SiO2 on Si3N4, N atom (bonded to 3 Si at 1.77 to 1.81 Å; 4.6 Å from the defect's centre; 5.2 Å into the amorphous Si3N4 from the other interface) at an N vacancy (charge 0; spin moment 1 μB; 6.2 Å into the amorphous Si3N4 from the interface) in a stack / PBEsol ΔSCF on HSE06 geometries (remark: atoms' shifts narrowly missed their lab check; one small model of the interface; the mean of any spin-split line) / N 1s BE shift vs. the same atom without the defect: 0.24 eV
SiH3OC(CH3)(CHC(CH3)(O))* on Ir(100) / detailed balance with unit sticking on optB88-vdW//rev-vdW-DF2 (remark: the same calculation in rev-vdW-DF2 missed its lab check on binding energies; a lower, chelated state may have been missed) / log10(k_des/s⁻¹) at 200 °C: -2.5 / log10(k_des/s⁻¹) at 300 °C: 1.4 / log10(k_des/s⁻¹) at 400 °C: 4.0
wurtzite ZnO in P63mc, Ag on Zn's site next to interstitial H, charge +1, spin 1/2, about Cs symmetry, nucleus: O with 3 Zn at 2.01 Å and 1 Ag at 2.17 Å, 2.17 Å from the atom with the most spin / HSE06 hybrid DFT (remark: sensitive to the k-mesh) / atomic p spin population ρp (PAW sphere): 0.210 electrons
α-cristobalite SiO2(101) with 4.9 NH2 per nm², C atom (in C9H24HfN3; bonded to 3 H and N; one of 3 alike) of the adsorbed product of the step N-H* + Hf(NEtMe)4 → N-Hf(NEtMe)3* + HNEtMe, coverage 0.61 per nm² / r2SCAN ΔSCF on r2SCAN+rVV10 geometries (remark: not checked against measurements; one of several forms of this termination; the surface is metastable, as it has a lower form; the product may have lower forms) / C 1s core-level shift (CLS) vs. C bonded to 3 H and N in gas-phase TEMAH, averaged over 4 such atoms: -1.04 eV / ΔBE_initial(C 1s) vs. C bonded to 3 H and N in gas-phase Hf(NEtMe)4, 4-atom mean: -0.62 eV / final-state relaxation contribution to the C 1s BE shift with respect to C bonded to 3 H and N in the gas-phase tetrakis(ethylmethylamido)hafnium molecule, averaged over 4 such atoms: -0.42 eV
In-Ga-O in the amorphous phase (In:Ga at. ratio 1:5), O atom (bonded to 3 Ga; 3.67 Å from the defect) at an O vacancy with two H 4.2 and 7.2 Å away (charge +2; as one H on metal and a hydroxyl; the missing O was bonded to 3 Ga; the metals nearest to the vacant site are Ga at 1.9 Å, Ga at 2.2 Å, Ga at 2.3 Å, Ga at 3.0 Å and Ga at 3.0 Å) / HSE06 on r2SCAN geometries (remark: such values missed their lab check; a learned potential made the glass) / oxygen-17 quadrupolar coupling C_Q: 5.52 MHz
cubic diamond (C), H-Mg pair (H_{i}–Mg_{C}), charge +1, spin 1, about C3v symmetry, nucleus: C with 4 C at 1.50 to 1.60 Å and 1 Mg at 1.99 Å, 1.53 Å from the atom with the most spin, mean of 3 alike / r2SCAN on HSE06 geometries (remark: in a test radical the isotropic part was over 25% off the all-electron value) / isotropic ¹³C hyperfine coupling constant: -5.59 MHz / dipolar ¹³C hyperfine coupling constant T (A∥ = a_iso + 2T): 1.14 MHz
slab of Si(110) whose top-layer atoms are each capped with one H, etch step (*Si)(*SiH)2Si• + FNO(g) → (*Si)(*SiH)2SiF + NO(g) (the dangling bond taking F from FNO), 1.25 nm² cell / r2SCAN+rVV10 / ZPE correction to the reactant adsorption energy: 0.03 eV
monoclinic HfO2 in P2_1/c, vacancy-W pair (VO–WHf), on the O site with 3 Hf neighbours at a mean 2.08 Å, net spin 2 μB at charge +2 and 1 μB at charge +1, in a metastable form at charge +2 and +1 / DD-r2SCAN (remark: such barriers missed their lab check, and real ones can be far lower) / classical activation energy for electron capture at charge +2, from the CC diagram: 0.76 eV / Marcus barrier height for electron trapping at the defect with charge +2: 0.77 eV
bare GaAs(110), etch step *GaCl2 + HCl(g) → *GaCl2-Cl + H (on 1 As), where Cl is shared with Ga (HCl splitting its H-Cl bond; once the site has reacted with 2 HCl), 1.35 nm² cell / r2SCAN+rVV10 (remark: not checked against measurements; the molecule first splits at other atoms) / energy barrier measured from an intermediate state: 1.07 eV / barrier height relative to the separated reactants: -0.11 eV / reverse energy barrier ΔE‡ relative to an intermediate: 1.45 eV
aluminum nitride (AlN), Ca on the Al site (CaAl), charge +1, spin 1, about Cs symmetry, nucleus: N with 4 Al at 1.85 to 1.90 Å, 2.82 Å from the atom with the most spin, mean of 2 alike / r2SCAN on HSE06 geometries (remark: in a test radical the isotropic part was over 25% off the all-electron value) / ¹⁴N Fermi contact hyperfine constant: 2.08 MHz / ¹⁴N dipolar HFCC A_dip (A∥ = A_iso + 2A_dip): 1.78 MHz
BN in F-43m, B-on-N antisite defect (BN), net spin 2 μB at charge 0 and 1 μB at charge -1 / r2SCAN meta-GGA (remark: the spin is unsure; such barriers missed their lab check, and real ones can be far lower) / Marcus barrier height for electron trapping at the defect with charge 0: 1.75 eV / Marcus-theory energy barrier to hole capture, initial charge -1: 0.57 eV
sapphire (Al2O3), Zn-Hf pair (ZnAl–HfAl), charge +1, spin 1/2, about C1 symmetry, nucleus: Al with 6 O at 1.83 to 1.99 Å, 1.95 Å from the atom with the most spin / HSE06 hybrid DFT (remark: HSE06, which gave the structure, may spread the hole too far; the isotropic part lacks core polarization) / smallest-magnitude principal value of the ²⁷Al hyperfine tensor: -12.1 MHz / ²⁷Al principal hyperfine constant Aii (middle in magnitude): -14.1 MHz / ²⁷Al principal hyperfine constant Aii (largest in magnitude): -14.3 MHz
rutile TiO2 with 2 Zn for Ti and 4 Sb for Ti in 12 formula units, lowest arrangement found, stress-free, space group Cmmm / DD-PBE0 on r2SCAN+rVV10 geometries (remark: not checked against measurements) / calculated bandgap energy: 3.34 eV
Ru(10-10) slab, initially bare, with Cl surface coverage of 2.2 atoms per square nanometre, 0.92 nm² cell / RPBE//r2SCAN+rVV10 (remark: its electronic state is in doubt; r2SCAN+rVV10 missed its lab check on level shifts; r2SCAN+rVV10's magnetism here may be an artefact) / surface work function: 4.95 eV / work function change relative to the unmodified surface: 0.38 eV
single Sn adatom at a close-packed step on the Cu(100) surface / transition-state theory on PBEsol with r2SCAN+rVV10's prefactor (remark: the same calculation in r2SCAN+rVV10 missed its lab check on barriers) / intralayer hop rate per path on the terrace, 25 °C: 16000 s⁻¹ / intralayer hop rate per path on the terrace, 100 °C: 720000 s⁻¹ / intralayer hop rate per path on the terrace, 250 °C: 5.3e+07 s⁻¹ / intralayer hop rate per path on the terrace, 400 °C: 5.7e+08 s⁻¹
wurtzite GaN in P63mc, interstitial Ta, net spin 1 μB at charge +4 and 0 μB at charge +3, in a metastable form at charge +4 / r2SCAN meta-GGA (remark: the same atoms are lower as another defect; an unsure charge correction; such values missed their lab check) / luminescence band width at 0 K for capture of an electron by the defect with charge +4: 0.40 eV